{"compound": "low-density a-InGaZnO4 (ρ = 4.75 g/cm³)", "system": "O atom (bonded to 3 In and 1 Ga at 1.97 to 2.31 Å), pristine structure from quench run 7", "method": "HSE06 on r2SCAN geometries", "remark": "such values missed their lab check; a learned potential made the glass", "¹⁷O NMR quadrupolar coupling parameter C_Q [MHz]": 2.24}